Simulation summary

compound; system; functional; remark; result
Cu (111), bare; "reaction HfCp(NMe2)3 → C11H22HfN3* + H* (by C-H scission; HfCp(NMe2)3 = (cyclopentadienyl)tris(dimethylamido)hafnium) at a full inhibitor layer of pyrrole (bound by pyrrole → C4H4N* + ½ H2; 4.0 per nm²), less one molecule per cell,, in-plane cell area 1.48 nm²"; r²SCAN+rVV10; "not checked against measurements; a product has no bond to the surface, and might desorb"; final-state energy with products adsorbed, relative to reactants at infinite separation -0.63 eV
hydroxylated wurtzite ZnO(0001) (5.6 bridging OH nm⁻²); reaction O-H* + MoO2Cl2 → O-MoO2Cl* + HCl (first ligand exchange), in-plane supercell area 1.08 nm²; RPBE//r²SCAN+rVV10; "not checked against measurements; the polar slab has an unscreened field"; "energy change on going from the separated reactants to the separated products -0.92 eV; reaction energy at the most stable site found, from separated reactants to separated products -0.86 eV; reaction energy to the adsorbed product state, referenced to the separated reactants, before desorption -0.89 eV; desorption energy of the volatile product -0.03 eV"
reaction Mo(CH3C(O)CC(CH3)O)(acac)2* → Mo(acac)2* + CH3C(O)CC(CH3)O* on Mo(110); acac: acetylacetonate; RPBE//rev-vdW-DF2; this method puts whole depositions too far uphill; surface reaction energy ΔE, each adsorbate in its own cell -1.12 eV
silicon (100)-(2×1) with a single hydrogen on each dimer atom; etch step H(g) → H (on its neighbour Si), with the surface's Si-Si parted (the first reaction of H• near the Si-Si back bond of (*Si)2(*SiH)SiH), 1.18 nm² slab cell; rev-vdW-DF2//r²SCAN+rVV10; not checked against measurements; reaction energy referenced to the separated reactants -1.11 eV
the reaction Ta(NH2)I5* + H* → Ta(NH2)I4* + HI* on N-terminated ε-TaN(10-11); -; rev-vdW-DF2; this method puts whole depositions too far uphill; surface reaction energy ΔE, each adsorbate in its own cell -1.22 eV
amorphous HfO2 surface with an OH density of 6.7 nm⁻²; "reaction O-[C3H9Si]* + HfCp(NMe2)3 → O-Hf(C5H5)(NMe2)2* + [C3H9Si]NMe2 (HfCp(NMe2)3 = (cyclopentadienyl)tris(dimethylamido)hafnium) at a full inhibitor layer of (dimethylamino)trimethylsilane (bound by SiMe3(NMe2) + H* → SiC3H9* + C2H7N; 2.5 per nm²), less one molecule per cell,, in-plane cell area 1.19 nm²"; r²SCAN+rVV10; "not checked against measurements; one patch of a glass that a learned potential made; other bonds change too"; "final-state energy with products adsorbed, relative to reactants at infinite separation -0.93 eV; ΔEr for non-interacting reactants going to non-interacting products -0.41 eV"
otherwise clean Ge(001)-2×1; "reaction SiCl2* → SiCl* + Cl* (decomposition of an adsorbed fragment; the group's Cl moves to a surface Ge atom that is bonded to its site) bridging neighbouring atoms of two dimers in one row (Ge and Ge), 2.56 nm² cell"; HSE06-D3(BJ)//r²SCAN+rVV10; not checked against measurements; reaction energy (ΔE_rxn) 0.02 eV
W(110) surface covered by half a monolayer of oxygen on triply coordinated sites in a (2×1) pattern; reaction H2 → H* + H* (on the surface's metal atoms), in-plane cell area 1.13 nm²; rev-vdW-DF2//r²SCAN+rVV10; not checked against measurements; final-state energy with products adsorbed, relative to reactants at infinite separation -0.89 eV
amorphous Ta2O5 surface with an OH density of 4.7 nm⁻²; "reaction Ru(tmm)(CO)3 → Ru(tmm)(CO)2* + CO (Ru(tmm)(CO)3 = tricarbonyl(trimethylenemethane)ruthenium) at a full inhibitor layer of butanethiol (bound by BuSH + OH* → C4H9S* + H2O; 3.1 per nm²), less one molecule per cell,, in-plane cell area 1.27 nm²"; r²SCAN+rVV10; "not checked against measurements; one patch of a glass that a learned potential made; the slab has a lower form"; "final-state energy with products adsorbed, relative to reactants at infinite separation 0.71 eV; ΔEr for non-interacting reactants going to non-interacting products 1.00 eV"
CH2CH(ads) → CH2(ads) + CH(ads) on RuAl(100) with Al termination; -; RPBE//rev-vdW-DF2; not checked against measurements; surface reaction energy ΔE, each adsorbate in its own cell 0.85 eV
cleavage of hydrogen from surface-bound SiHBr3, with SiBr3 and H both staying adsorbed, on Mo3Si(110) terminated by silicon; -; RPBE//rev-vdW-DF2; not checked against measurements; surface reaction energy ΔE, each adsorbate in its own cell -0.93 eV
amorphous TiO2 surface with an OH density of 4.1 nm⁻²; reaction butanal → butanal* (bound by its C and its O), in-plane cell area 1.46 nm²; optB88-vdW//r²SCAN+rVV10; "not checked against measurements; one patch of a glass that a learned potential made"; final-state energy with products adsorbed, relative to reactants at infinite separation -0.75 eV
otherwise H-covered 4H-SiC(11-20); reaction H(g) + CH3* → CH4(g) (abstraction by a radical) at a surface Si atom, a neighbouring C bears H, 1.07 nm² cell; HSE06-D3(BJ)//r²SCAN+rVV10; not checked against measurements; energy change on going from the separated reactants to the separated products -0.89 eV
Al(CH3CH(CH2)CH3)F2* → Al(CH3CH(CH2)CH3)F* + F* on the Al/Co-terminated CoAl(110) surface; -; RPBE//rev-vdW-DF2; this method puts whole depositions too far uphill; surface reaction energy ΔE, each adsorbate in its own cell 0.50 eV
the reaction H2O* + O* → 2 OH* on Si-terminated Mo5Si3(110); -; r²SCAN+rVV10//rev-vdW-DF2; not checked against measurements; surface reaction energy ΔE, each adsorbate in its own cell -0.39 eV
the reaction CCH2CH2CH(O)CHC* → CCH2CHCH(O)CHC* + H* on Ru(0001); -; RPBE//rev-vdW-DF2; not checked against measurements; surface reaction energy ΔE, each adsorbate in its own cell 0.47 eV